First-principles data

At the rev-vdW-DF2 level, Ge2BiSb3Te8 (space group Cm) shows a GeSb2Te4–GeBi2Te4 mixing energy (R3m endmembers as reference) of 1.219 meV per atom.